Within scalar-relativistic Hartree-Fock, an isolated neutral Si–V atom pair (zero of energy at infinitely separated atoms, lowest electronic state obtained) (remark: not checked against measurements) is found to have an interaction potential at an internuclear distance of 1 Å of 71.15 eV, an interaction potential at an internuclear distance of 1.1 Å of 45.82 eV, an interaction potential at an internuclear distance of 1.2 Å of 30.25 eV, an interaction potential at an internuclear distance of 1.3 Å of 20.00 eV, an interaction potential at an internuclear distance of 1.4 Å of 13.44 eV and an interaction potential at an internuclear distance of 1.5 Å of 9.107 eV.

V_O near the SiO₂/GaN interface on the polar faces of GaN (6.1 Å into the amorphous SiO2 from interface 1, the Ga face, (0001), of GaN against SiO2, total charge 0, reaction: Si-Si + H2O → Si-OH + H-Si) was studied in r2SCAN+rVV10 (remark: one path at one site in one model; may include a change elsewhere in the stack; not checked against measurements), where its initial-state energy, E_IS, with the lone neutral site and H₂O in the gas phase as the energy zero equals -0.42 eV, its TS energy referenced to the separated reactants, neutral site and gas-phase H₂O equals 0.55 eV and its final-state energy relative to the isolated neutral site and gas-phase H₂O equals -2.96 eV.

Within binary-encounter-Bethe (BEB) theory on Hartree-Fock orbitals with an ωB97M-V threshold, gaseous InEt (name: ethylindium) (remark: not checked against measurements) is found to have a ⟨σ_ion v⟩ for Maxwellian electrons at kT_e = 2 eV of 1e-15 m³/s, a ⟨σ_ion v⟩ for Maxwellian electrons at kT_e = 3 eV of 5e-15 m³/s, a ⟨σ_ion v⟩ for Maxwellian electrons at kT_e = 5 eV of 2.2e-14 m³/s and a ⟨σ_ion v⟩ for Maxwellian electrons at kT_e = 10 eV of 8.9e-14 m³/s.

Within optB88-vdW//rev-vdW-DF2, NbF₄* → NbF₃* + F* on the Si-terminated NbSi₂(101̄2) surface (remark: this method puts whole depositions too far uphill; the surface itself rearranges) is found to have a ΔE_rxn (species adsorbed separately) of -0.20 eV.

Within r2SCAN+rVV10, a free-standing (010) film of 6 cation layers cut from monoclinic (P21/c) HfO2 (with 1 H2O taken up on each face per 26 Å² cell) (remark: not checked against measurements; sensitive to the arrangement of H) is found to have a mean cation–anion bond length in cation layer 1 (numbered from the higher-vacuum-level side) of 2.109 angstrom, a mean cation–anion bond length in cation layer 2 (numbered from the higher-vacuum-level side) of 2.122 angstrom, a mean cation–anion bond length in cation layer 3 (numbered from the higher-vacuum-level side) of 2.126 angstrom, a mean cation–anion bond length in cation layer 4 (numbered from the higher-vacuum-level side) of 2.126 angstrom, a mean cation–anion bond length in cation layer 5 (numbered from the higher-vacuum-level side) of 2.123 angstrom and a mean cation–anion bond length in cation layer 6 (numbered from the higher-vacuum-level side) of 2.116 angstrom.

Within PBEsol ΔSCF on r2SCAN geometries, the Sn_Si–Fᵢ complex in quartz (O₂Si) [P3₂21] (charge -1, atom: F with 1 Sn at 1.99 Å and 2 O at 2.47 to 2.57 Å, part of the defect) (remark: such values missed their lab check, which had only other elements) is found to have a F 1s core-level binding energy shift relative to substitutional F on the O site in charge state +1 of -7.35 eV.

the gas-phase dissociative ionization e⁻ + SeH(SiMe3) → SeH + SiMe3⁺ + 2 e⁻ was studied in B2GP-PLYP-D3(BJ)//ωB97X-D3(BJ) (remark: not checked against measurements), where its 0 K thermochemical limit for the reaction equals 9.67 eV.

Within r²SCAN, Liᵢ diffusion in cubic AsB [F4̄3m] (path: the lowest for long-range travel, charge +1) (remark: not checked against measurements) is found to have a minimum eigenvalue of ΔP_ij = P_ij(saddle) − ⟨P_ij(ground state)⟩, averaged over orientations, P being the elastic dipole tensor (positive for expansion) of -2.1 eV, a middle principal value of the elastic dipole difference between the transition state and the orientational average of the ground state, positive for expansion of 4.8 eV and a largest eigenvalue of ΔP_ij = P_ij(saddle) − ⟨P_ij(ground state)⟩ averaged over orientations (positive for lattice expansion) of 4.8 eV.

Within r2SCAN+rVV10//rev-vdW-DF2, SiCl₂ on Cu(111) (remark: the same calculation in rev-vdW-DF2 missed its lab check on binding energies) is found to have a harmonic free energy of adsorption at 10 Pa and 200 °C of -1.13 eV, a harmonic free energy of adsorption at 10 Pa and 300 °C of -0.88 eV and a harmonic free energy of adsorption at 10 Pa and 400 °C of -0.64 eV.

Within LC-ωPBE-D3(BJ)/SMD//B3LYP-D4, the aqueous cleavage of the Si-Si bond of SiH2(OH)-Si(OH)3 (a cluster model of silicon) by OH⁻ (3 further explicit waters, etchant at 1 mol/L, associative path) (remark: this method missed its lab check) is found to have a free energy of the pre-reaction complex with respect to the isolated reactants at 25 °C of -10.7 kJ/mol, a Gibbs free energy of the first transition state (Si-O bond formation and 2 H transfers) relative to the separated reactants at 25 °C of 19.5 kJ/mol, a Gibbs free energy of the first intermediate (adduct) relative to the separated reactants at 25 °C of 11.3 kJ/mol, a ΔG_TS2 (Si-Si breaking, T = 25 °C, relative to the free reactants) of 54.4 kJ/mol, a Gibbs free energy of the second intermediate (bond cleaved, new group on the central atom) relative to the separated reactants at 25 °C of 28.0 kJ/mol and a Gibbs free energy of TS3 (H transfer) relative to the separated reactants at 25 °C of 27.7 kJ/mol.

Within vdW-DF2, SiH2(NHtBu)2 adsorbed on bare cubic TaN(100), distorted (intact molecule, surface coverage 0.65 nm^-2) (remark: the thin slab distorts; the surface is metastable, as it has a lower form) is found to have a shortest bond from adsorbate Si to surface N of 1.76 angstrom.

Within LAK on r2SCAN geometries, an O atom (bonded to 1 Ga and 3 Zn; 2.72 Å from the defect) at an O vacancy (charge 0; the missing O was bonded to 2 In and 1 Ga; nearest metals Ga at 1.5 Å, In at 1.8 Å, Zn at 3.2 Å, In at 3.3 Å and Zn at 3.4 Å) in amorphous In-Ga-Zn-O (In:Ga:Zn = 5:1:6) (remark: such values missed their lab check; a learned potential made the glass; includes a lasting rearrangement of the glass) is found to have a NQCC C_Q for ¹⁷O of 3.83 MHz.

an isolated neutral Sn–Au atom pair (putative electronic ground state) was studied in scalar-relativistic r2SCAN, where its E(HOMO) at a distance of 0.4 Å equals -3.02 eV, its E(HOMO) at a distance of 0.45 Å equals -6.02 eV, its E(HOMO) at a distance of 0.5 Å equals -6.35 eV, its E(HOMO) at a distance of 0.6 Å equals -2.51 eV, its E(HOMO) at a distance of 0.7 Å equals -3.21 eV and its E(HOMO) at a distance of 0.8 Å equals -4.23 eV.

the gas-phase reaction SiH3OCH(CH2N(CH3)2)(CH3) → Hdmap + SiH2 (Hdmap: 1-dimethylamino-2-propanol) was studied in ωB97M-V//PBE0-D3(BJ) in PySCF (remark: this method missed its lab check on main-group barriers; the saddle lies below the separated products), where its enthalpy of activation at 298 K for a single step equals 266.4 kJ/mol.

Within r2SCAN+rVV10, a MgO(100) slab with 5.7 HF per nm² adsorbed on its originally bare surface (simulation cell with a 1.41 nm² cross-section parallel to the surface) (remark: a rebuilt layer, which a real surface needn't reach; from a provisional projection) is found to have a mean ICOHP of the intact Mg–O back bonds before modification, for surface Mg bonded to 1 F of the added atoms of -1.40 eV and a mean ICOHP of the intact Mg–O back bonds after modification, for surface Mg bonded to 1 added F of -1.42 eV.

Within HSE06-D3//r2SCAN+rVV10, Ru(EtCp)2 adsorbed on Ge(100)-(2×1), with one H on each dimer atom (intact molecule, surface coverage 0.78 nm^-2) (remark: not checked against measurements) is found to have an adsorption energy (negative if bound) of -0.83 eV.